Computed values

Formula & Symmetry & Functional & Remark & Heat of formation [eV per atom] \\
\hline
SrCaRh$_3$O$_8$ & R3m & MACE-MPA-0 (machine-learned potential) & - & -1.62 \\
GeSc$_2$SeTe$_3$ & Imm2 & AM05 & doubtful: it includes the strain energy of another functional's geometry & -0.90 \\
HgSb3 & Pm-3m & MACE-MPA-0 (machine-learned potential) & - & 0.25 \\
MgCdSn$_2$O$_4$ & P4mm & r²SCAN & doubtful: it includes the strain energy of another functional's geometry & -1.53 \\